With TASK, we obtain for near-interface oxygen vacancy in a-Al₂O₃/a-SiO₂ (site in the amorphous Al₂O₃ film, 1.2 Å off interface 2, CN = 2 (Al)) (remark: one site in one model; a metastable level in HSE06; the same calculation in HSE06 missed its lab check) a +1/0 CTL referenced to the VBM of amorphous Al₂O₃ of 1.88 eV. Calculations on near-interface oxygen vacancy in a-Al₂O₃/a-InGaZnO₄ (distance to interface 1 = 2.4 Å, in a-InGaZnO₄, nearest neighbors 2 × Ga, 1 × Zn) with DFT-HSE06 (remark: one site in one model; one charge is only metastable; the glass itself may hold the carrier; a nearby site is lower; a lower state of another sort isn't counted; not converged with the cell's size; a lower structure may be missing; this method missed its lab check) yield a +2/0 CTL referenced to the VBM of amorphous Al₂O₃ of 2.25 eV and a thermodynamic transition level (+2/0), energy below the conduction band minimum of amorphous Al₂O₃ of 3.19 eV. With DFT-HSE06, we obtain for near-interface oxygen vacancy in a-Al₂O₃/a-In₃GaZn₂O₈ (distance to interface 2 = 0.4 Å, in a-Al₂O₃, nearest neighbors 2 × Al, 2 × Zn) (remark: one site in one model; one charge is only metastable; a lower structure may be missing; this method missed its lab check) a +2/0 CTL referenced to the VBM of amorphous Al₂O₃ of 3.83 eV and a thermodynamic transition level (+2/0), energy below the conduction band minimum of amorphous Al₂O₃ of 1.61 eV. With DFT-HSE06, we obtain for near-interface oxygen vacancy in a-HfO₂/a-Al₂O₃ (distance to interface 2 = 0.5 Å, in a-HfO₂, nearest neighbors 1 × Al, 3 × Hf) (remark: one site in one model; a metastable level; this method missed its lab check) a 0/-1 CTL referenced to the VBM of amorphous Al₂O₃ of 4.58 eV and a thermodynamic transition level (0/-1), energy below the conduction band minimum of amorphous Al₂O₃ of 0.86 eV.